Computed values

r2SCAN (VASP, relaxed, arrangements: 3) predicts that the B diffusion step along Si⁰–Si²⁺–O for entry 34 of Si(001)–SiO2 interface model A (Si–Si separation of 2.38 Å, Si–O–Si angle of 142 degrees) has a net energy change on hopping of -0.410 eV.
PET-MAD (a learned potential) predicts that the Si(001)/SiO2 interfacial Pb hop (path Si(0)-Ge-O, Si(3+) replaced by Ge, model A, entry #2, Si-Si 2.33 Å, Si-O-Si 124 deg, strain +2.5%) has a net energy change on hopping of -1.71 eV.
HSE06 (VASP, on relaxed structures, arrangements: 3) predicts that H hopping along Si⁰-Si²⁺-O at a Si(001)/SiO2 interface, model A (entry 12: Si-Si 2.33 Å, Si-O-Si 138°) at +1.0% strain with charge +1 has a net energy change on hopping of -0.09 eV.
HSE06 (VASP, on relaxed structures, arrangements: 3) predicts that the As hop along Si2+–O–Si4+ (Si(001)/SiO2 interface, model B, crossing 21, θ(Si–O–Si) = 150°, ε = -1.2%) has a net energy change on hopping of 0.330 eV.
PET-MAD (a learned potential) predicts that Si hopping at the (110) Si/SiO2 boundary (model H, strain ε = -3.0%, path Si⁰→Si³⁺→O, entry 17: r(Si-Si) = 2.34 Å, θ(Si-O-Si) = 129°) has a net energy change on hopping of 0.01 eV.
r2SCAN (CP2K, relaxed, arrangements: 3) gives Cs hopping along NH(for O)-Si⁴⁺-O in amorphous SiO2, model A (around 116: Si-O-Si 154° and 141°) a net energy change on hopping of 1.35 eV.
r2SCAN (CP2K, relaxed, mesh: 1, spin orbit: False) gives the O–Si⁴⁺–O hop of Sb around site 105 (∠Si–O–Si = 144° and 167°) in a-SiO2 with one VO a net energy change on hopping of -0.710 eV.
HSE06 (VASP, on a learned potential's structure, cutoff ev: 600, fock grid: Normal, mesh: 4) predicts that the S diffusion step along Si⁰–Si²⁺–O for entry 30 of Si(001)–SiO2 interface model A (Si–Si separation of 2.39 Å, Si–O–Si angle of 141 degrees) has a net energy change on hopping of 1.54 eV.